Computed values

1. tetragonal YSc₂Mg₃ [P4/mmm, No. 123]: r²SCAN worst-axis resistivity scaling figure of merit ρ_0 × λ 16.9 ×10⁻¹⁶ Ω m², charge-current spin polarization P_j -1 %
2. tetragonal YScMgRu [P4mm, No. 99]: r²SCAN worst-axis resistivity scaling figure of merit ρ_0 × λ 26.4 ×10⁻¹⁶ Ω m²
3. tetragonal NiAuZn₂ [I4/mmm, No. 139]: r²SCAN worst-axis resistivity scaling figure of merit ρ_0 × λ 12.5 ×10⁻¹⁶ Ω m²
4. hexagonal TaCrSi [P6̄2m, No. 189]: r²SCAN worst-axis resistivity scaling figure of merit ρ_0 × λ 43.7 ×10⁻¹⁶ Ω m²
5. orthorhombic Y₅Sn₂Bi₂ [Cmce, No. 64]: r2SCAN+rVV10 worst-axis resistivity scaling figure of merit ρ_0 × λ 81.9 ×10⁻¹⁶ Ω m², charge-current spin polarization P_j 24 %
6. tetragonal Sc₃Pd₁₂In [P4/mmm, No. 123]: r²SCAN worst-axis resistivity scaling figure of merit ρ_0 × λ 19.3 ×10⁻¹⁶ Ω m²
7. monoclinic Ca₂Ni₂Ga₃ [C2/m, No. 12]: r²SCAN worst-axis resistivity scaling figure of merit ρ_0 × λ 25.4 ×10⁻¹⁶ Ω m²
8. tetragonal Mg₄RhAu₃ [P4/mmm, No. 123]: r²SCAN worst-axis resistivity scaling figure of merit ρ_0 × λ 13.2 ×10⁻¹⁶ Ω m²
9. tetragonal Ti₂MoZn [P4/mmm, No. 123]: r²SCAN worst-axis resistivity scaling figure of merit ρ_0 × λ 11.7 ×10⁻¹⁶ Ω m²
10. monoclinic HfZrTiNi₄As₄ [Pm, No. 6]: r²SCAN worst-axis resistivity scaling figure of merit ρ_0 × λ 128 ×10⁻¹⁶ Ω m²
11. hexagonal Mg₂NiGa [P6₃/mmc, No. 194]: r²SCAN worst-axis resistivity scaling figure of merit ρ_0 × λ 42.2 ×10⁻¹⁶ Ω m²
12. Ca2In6Sn [P-3m1]: r²SCAN worst-axis resistivity scaling figure of merit ρ_0 × λ 25.4 ×10⁻¹⁶ Ω m²
13. monoclinic NaAu₄Ga₂ [P2₁/c, No. 14]: r²SCAN worst-axis resistivity scaling figure of merit ρ_0 × λ 32.7 ×10⁻¹⁶ Ω m²
14. monoclinic Ca₂PtGa₂ [C2/m, No. 12]: r²SCAN worst-axis resistivity scaling figure of merit ρ_0 × λ 49.8 ×10⁻¹⁶ Ω m²
15. hexagonal Hf₆CrAs₂ [P6̄2m, No. 189]: r²SCAN worst-axis resistivity scaling figure of merit ρ_0 × λ 66.3 ×10⁻¹⁶ Ω m²
16. MoGaGe [P3212]: r²SCAN worst-axis resistivity scaling figure of merit ρ_0 × λ 23.2 ×10⁻¹⁶ Ω m²
17. tetragonal Fe₅CoPt₂ [I4/mmm, No. 139]: r²SCAN worst-axis resistivity scaling figure of merit ρ_0 × λ 10.0 ×10⁻¹⁶ Ω m², charge-current spin polarization P_j 67 %
18. orthorhombic EuFe₂B₆ [Immm, No. 71]: r²SCAN worst-axis resistivity scaling figure of merit ρ_0 × λ 36.9 ×10⁻¹⁶ Ω m²
19. W2CoRh [P4/mmm]: r²SCAN worst-axis resistivity scaling figure of merit ρ_0 × λ 15.0 ×10⁻¹⁶ Ω m²
20. hexagonal HfTa₂B₆ [P6/mmm, No. 191]: r²SCAN worst-axis resistivity scaling figure of merit ρ_0 × λ 8.34 ×10⁻¹⁶ Ω m²
21. trigonal Mn₄Ge₂CN [P3̄m1, No. 164]: r²SCAN worst-axis resistivity scaling figure of merit ρ_0 × λ 25.7 ×10⁻¹⁶ Ω m²
22. rhombohedral Ti₄C₂ON [R3̄m, No. 166]: r²SCAN worst-axis resistivity scaling figure of merit ρ_0 × λ 14.8 ×10⁻¹⁶ Ω m²
23. Sr2Pd6In [C2/m]: r²SCAN worst-axis resistivity scaling figure of merit ρ_0 × λ 28.4 ×10⁻¹⁶ Ω m²
24. orthorhombic BaCaAu₃ [Cmcm, No. 63]: r²SCAN worst-axis resistivity scaling figure of merit ρ_0 × λ 29.9 ×10⁻¹⁶ Ω m²